Simulation summary

When an O atom (bonded to 2 Ga and 1 Zn; 3.94 Å from the defect) at an O vacancy holding two H (charge +2; as one H on metal and a hydroxyl; the missing O was bonded to 2 In and 2 Zn; nearest metals Zn at 1.9 Å, Zn at 2.0 Å, In at 2.3 Å, In at 2.7 Å and Ga at 3.5 Å) in amorphous InGaZnO4 of low density (5.24 g/cm³) is calculated with r2SCAN meta-GGA (remark: such values missed their lab check; a learned potential made the glass), the oxygen-17 quadrupolar coupling C_Q is 5.75 MHz and the EFG asymmetry parameter η is 0.26.